| formula | method | valence offset (film less substrate) [eV] | conduction offset (film less substrate) [eV] |
|---|---|---|---|
| tetragonal SnO2(101)/rhombohedral Ba3V2O8(0001) interface, fit 2 | r²SCAN+rVV10 with HSE06 band edges | -1.98 | -4.47 |
| cubic KTaO3(100)/orthorhombic BaTiO3(100) interface | r²SCAN+rVV10 with HSE06 band edges | -0.711 | -0.796 |